Calculated properties

Compound  Symmetry  Case  Theory  Remark  Result  lab value
In₆Al  C2/m  (0 0 1) facet, d_slab = 9.4 Å  PET-MAD-S 1.6 (machine-learned potential)  -  surface energy 0.40 J/m²  -
ordered Ge₀.₇₅Si₀.₂₅  P6₃mc  -  DFT (LDA)  -  calculated gap between filled and empty levels 0.163 eV; calculated widest gap near the Fermi level 0.327 eV  -
Sb₂Te₃  R-3m  point defect Vac(Te)× (6-fold site), Sb-rich limit, 35-atom supercell  DFT (LDA)  doubtful: it includes the strain energy of another functional's geometry  defect formation energy 1.88 eV  -
GaAl₂P₂Sb  P3m1  -  PBE+D3(BJ)  -  calculated gap between filled and empty levels 0.000 eV  -
cubic SrTiO3  Pm-3m  -  DFT-PBEsol  -  lattice constant a 3.893 Å  a = 3.905 Å (cubic perovskite, bulk)
PtSe2  -  neutral Pt-on-Se antisite in a sheet, 36-atom cell, Pt-rich  optB88-vdW  doubtful: it includes the strain energy of another functional's geometry  defect formation energy 1.58 eV  -
MoCrS₄  P-6m2  point defect As(S) (next to 3 Cr), 25% As substitution  DFT (LDA)  doubtful: the moment doesn't fit the electron count, so bands are partly filled on this k-mesh  net spin moment of the cell 0.800 μB; largest spin moment on one atom 0.660 μB  -
Fe2CoPt  Immm  (010) surface, 4.3 Å film  DFT-PBE  -  net moment 2.08 μB per atom  -
ordered Si₀.₅Ge₀.₅  C2/c  (0 0 1) facet, H-terminated 13.9 Å slab  DFT (LDA)  doubtful: it includes the strain energy of another functional's geometry  surface energy relative to the bulk and H2 molecules 0.233 J/m²  -
K₂SeBr₆  I4/mmm  -  r2SCAN+rVV10  -  calculated band gap 1.76 eV  -
Ag  Fm-3m  (111) surface, 9.6 Å film  PET-MAD-S 1.6 (machine-learned potential)  -  surface energy 0.92 J/m²  Ag (Fm-3m): mean surface energy = 1.14 J/m² (crystal-vapor)
ordered CdS₀.₂₅Se₀.₇₅  Cm  (0 1 0) facet, d_slab = 4.3 Å  SevenNet-l3i5 (machine-learned potential)  -  surface energy 0.21 J/m²  -